Simulation summary

When a (112)-oriented surface of Zr₂Si (I4/mcm) is calculated with r2SCAN+rVV10, the electron work function is 3.37 eV.
We ran r2SCAN+rVV10 on the (221) surface of CoAl6 (Cmcm) (no spin) and found that its electron work function is 4.33 eV.